DFT results

- Sc<sub>3</sub>V<sub>3</sub>N<sub>8</sub> (P-6, no. 174): PBEsol computed energy gap 0.57 eV
- 2H-CuScO<sub>2</sub> (P6<sub>3</sub>/mmc, no. 194): r2SCAN G<sub>VRH</sub> 49.22 GPa, Young's modulus (Voigt–Reuss–Hill average) 133.1 GPa, elastic stiffness constant C<sub>11</sub> 224.3 GPa, elastic stiffness constant C<sub>12</sub> 72.53 GPa, elastic stiffness constant C<sub>13</sub> 105.9 GPa
- Al<sub>4</sub>As<sub>3</sub>Sb (Cm, no. 8), +1.5% isotropic strain within the (010) plane: PBEsol (remark: doubtful) CBM effective mass 0.10 m_0
- Ni<sub>3</sub>AgCu<sub>2</sub>Sn<sub>2</sub> (Cmmm, no. 65): PBEsol density of states within about 0.4 eV of the Fermi energy 0.519 states/eV per atom